{"formula": "MgO", "sg": "Fm-3m", "xc": "rSCAN", "harmonic average of the effective mass of holes over crystal directions [m_0]": 0.879}